Formula	Symmetry	Functional	Crystallographic density Dx [g/cc]	Decomposition energy ΔEd (compound minus competing phases) [meV atom⁻¹]	Atomisation energy per atom [eV atom⁻¹]
Be2ClF7	Cc	r²SCAN+rVV10	2.47	25	3.91